{"compound": "barium nickel gold phosphide BaNiAuP", "space_group": "P4/nmm", "system": "(1 0 0) face, 7.7 Å thick", "method": "DFT (r2SCAN)", "density of states within about 0.2 eV of the Fermi level [states/eV per atom]": 0.702}
{"compound": "Y6GaSn2", "space_group": "P-62m", "method": "DFT (r2SCAN)", "density of states within about 0.2 eV of the Fermi level [states/eV per atom]": 1.352}
{"compound": "Mg2Ir2Al", "space_group": "Immm", "method": "DFT (r2SCAN)", "density of states within about 0.2 eV of the Fermi level [states/eV per atom]": 0.375}
{"compound": "intermetallic SrMgPdAg", "space_group": "R3m", "system": "(11-20) face, 9.2 Å thick", "method": "DFT (r2SCAN)", "remark": "doubtful", "density of states within about 0.2 eV of the Fermi level [states/eV per atom]": 0.445}
{"compound": "intermetallic Pd₄Au₅", "space_group": "I4/mmm", "system": "(1 0 0) face, 4.3 Å thick", "method": "DFT (PBEsol)", "remark": "doubtful", "density of states within about 0.2 eV of the Fermi level [states/eV per atom]": 1.003}
{"compound": "scandium iron silicide Sc₂FeSi₂", "space_group": "C2/m", "method": "HISS", "density of states within about 0.2 eV of the Fermi level [states/eV per atom]": 0.295}
{"compound": "La2PdIn2", "space_group": "C2/m", "method": "r2SCAN+SOC", "density of states within about 0.2 eV of the Fermi level [states/eV per atom]": 0.706}
{"compound": "CeTeCl", "space_group": "P4/nmm", "method": "DFT (r2SCAN)", "density of states within about 0.2 eV of the Fermi level [states/eV per atom]": 3.185, "spin polarisation near the Fermi level [%]": 99.56, "largest spin moment on one atom [μB]": 0.928}
{"compound": "intermetallic Rh₂Ni₃", "system": "thin (0001)-oriented layer, parent-cubic {111} orientation, thickness of about 10 Å, with replacement of the outermost nickel by platinum", "method": "DFT (PBEsol)", "density of states within about 0.2 eV of the Fermi level [states/eV per atom]": 1.527}
{"compound": "GeS₂SiY₄", "space_group": "I-4m2", "system": "(1 0 0) face, 11.3 Å thick", "method": "DFT (r2SCAN)", "density of states within about 0.2 eV of the Fermi level [states/eV per atom]": 0.168}
{"compound": "B₂La₂N₃Ni₂Y", "space_group": "I4/mmm", "system": "(1 0 0) face, 7.3 Å thick", "method": "DFT-LDA", "density of states within about 0.2 eV of the Fermi level [states/eV per atom]": 0.476}
{"compound": "intermetallic MnNi₂Zn", "space_group": "Fm-3m", "system": "(1 1 0) face, 4.0 Å thick", "method": "hybrid DFT (HSE06)", "density of states within about 0.2 eV of the Fermi level [states/eV per atom]": 0.364, "largest spin moment on one atom [μB]": 4.274}